Simulation summary

gold in Fm-3m, #225, (001) in-plane biaxial strain of +2% / GGA-PBEsol / ρλ figure of merit for basal-plane transport 8.321 10⁻¹⁶ Ω m² / c-axis resistivity–mean free path product 8.496 10⁻¹⁶ Ω m² / direction-averaged in-plane stress σip (positive for tension) 0.932 GPa